HF-adsorbed anatase TiO$_2$(001) (7.0 HF/nm², initially bare), A = 1.28 nm² per surface cell by r2SCAN+rVV10 (remark: a rebuilt layer, which a real surface needn't reach; from a provisional projection; the starting surface has a lower form) -> mean ICOHP of the intact back bonds to O before the modification (surface Ti bonded to 1 F of the added atoms) -4.40 eV, mean ICOHP of the intact back bonds to O after the modification (surface Ti bonded to 1 F of the added atoms) -4.68 eV
initially bare α-MoO3(010), after adsorbing 3.1 HCl per nm², 1.29 nm² cell by r2SCAN+rVV10 (remark: a rebuilt layer, which a real surface needn't reach; from a provisional projection; the slab may be too thin) -> mean ICOHP of the intact back bonds to O before the modification (surface Mo bonded to 1 Cl of the added atoms) -6.54 eV, mean ICOHP of the intact back bonds to O after the modification (surface Mo bonded to 1 Cl of the added atoms) -7.13 eV